DFT results

Crystal	Space group	System	Functional	Remark	Result	experimental value
LiTiSi2O6	C2/c	(001) surface, 9.9 Å film	r2SCAN+D3(BJ)	-	conduction band minimum below the vacuum level 4.83 eV	-
MgHf5Ir6	C2/m	Pt substituting for Ir (next to 6 Hf, 4 Ir and 2 Mg), 1 in 12	PBEsol	-	average DOS within approximately ±0.4 eV of the Fermi level 0.575 states/eV per atom	-
Fr2TaOCl5	I4mm, tetragonal	Te-for-Cl substitution (Te_Cl) (site 2 of 2), 1 in 20	r2SCAN	-	calculated max. energy gap near EF 1.068 eV; calculated highest occupied to lowest unoccupied eigenvalue gap 1.068 eV	-
MnCo3	P-6m2	(11-20) surface, 4.9 Å film	r2SCAN	-	work function 4.27 eV	-
Fe3Ni2	Pmna, orthorhombic	(100) surface plane, 8.0 Å film	r2SCAN+rVV10	-	work function 4.91 eV	-
Ta3VW4	P4/mmm	(110) surface, 9.0 Å film	r2SCAN+D3(BJ)-ATM+SOC	-	work function 4.82 eV	-
Ca8As5Se	I-4, tetragonal	Si-for-As substitution (Si_As) (site 1 of 2), 1 in 10	r2SCAN	-	average DOS within approximately ±0.4 eV of the Fermi level 0.366 states/eV per atom	-
MnCo5Ga4	P4/mmm, tetragonal	(110) surface plane, 8.0 Å film	r2SCAN+rVV10	doubtful	calculated band-gap energy 0.00 eV	-
Tl2PdBr4	P4/mmm, tetragonal	neutral antisite Br on the Tl sublattice (Br_Tl), 28-atom cell	PBEsol	doubtful: the moment doesn't fit the electron count, so bands are partly filled on this k-mesh	cell spin magnetic moment 0.889 μB; largest atomic spin magnetic moment 0.421 μB	-
Cu3Sc2AlSiSe8	P-4, tetragonal	-	PET-OMat-S (machine-learned potential)	-	GH 14.84 GPa; Young's modulus (Voigt–Reuss–Hill average) 40.24 GPa; single-crystal elastic constant C11 59.15 GPa; single-crystal elastic constant C12 34.49 GPa; single-crystal elastic constant C13 42.55 GPa; single-crystal elastic constant C33 64.05 GPa	-
W2Ru3Co3	P-6m2	V substituting for W (site 2 of 2), 1 in 6	LDA	-	average DOS within approximately ±0.4 eV of the Fermi level 1.056 states/eV per atom	-
Fe6MnCo2	R-3, rhombohedral	-	PBEsol+SOC	-	average DOS within approximately ±0.4 eV of the Fermi level 1.006 states/eV per atom; largest atomic spin magnetic moment 2.289 μB; largest magnitude of the atomic orbital moment μL 0.076 μB; Fe2Co–Fe2Mn mixing energy (P-3m1 endmembers as reference) 9.355 meV/atom	-
Ba3NiGe2O8	P-3m1, trigonal	F-for-O substitution (F_O) (5-fold site), 1 in 16	vdW-DF-cx	-	cell spin magnetic moment 3 μB; largest atomic spin magnetic moment 1.342 μB	-
Ti3Mo2	-	(0001) film, about 9 Å thick ({111} on the underlying cubic axes), with Mn for the outermost Ti	r2SCAN	-	average DOS within approximately ±0.2 eV of the Fermi level 0.878 states/eV per atom	-
In4GaAl3N8	Cm	neutral In vacancy (site 4 of 4), 32-atom cell, from the pure elements	rVV10	doubtful: it includes the strain energy of another functional's geometry	defect formation energy 5.26 eV	-
WRu3Si2	P4/mmm	(101) surface, 11.0 Å film	rev-vdW-DF2	-	calculated band-gap energy 0.00 eV	-
Sn5Ge8Si	Cm	Sb substituting for Sn (site 2 of 5), 1 in 15	r2SCAN	-	substitution energy 0.57 eV	-
Sn4Ge3	P1, triclinic	neutral vacant Ge site (Vac_Ge) (site 6 of 6), 28-atom cell	r2SCAN	-	mean outward displacement of first-shell atoms from the defect site -0.408 angstrom; largest atomic shift in the host crystal 0.532 angstrom	-
β-diniobium carbide	-	Bi-for-Nb substitution (Bi_Nb), 1 in 18	r2SCAN	-	substitution energy 4.67 eV	-
BeCdSSe	P3m1, trigonal	(11-20) surface plane, 17.1 Å film	HSE06	-	surface energy σ -0.13 J/m²	-
zinc-blende beryllium telluride	-	Co-for-Be substitution (Co_Be), 1 in 16	r2SCAN+rVV10	-	calculated max. energy gap near EF 1.041 eV; calculated highest occupied to lowest unoccupied eigenvalue gap 1.041 eV	undoped BeTe (F-43m): band gap = 2.8 eV
BeCu2I4	I-42m	-	r2SCAN	-	volume per atom 29.7 Å³/atom	-
Zr3TiIn3Se8	R-3m, rhombohedral	neutral antisite Se on the Zr sublattice (Se_Zr), 30-atom cell	HISS	-	average DOS within approximately ±0.4 eV of the Fermi level 0.258 states/eV per atom	-
Mn2Co4Ga2C	-	(101) film, about 8 Å thick (on the ordered crystal's own axes), with Ni for the outermost Co	PBEsol	-	average DOS within approximately ±0.2 eV of the Fermi level 0.492 states/eV per atom; spin polarization ratio near the Fermi energy 4.40 %; largest atomic spin magnetic moment 2.996 μB	-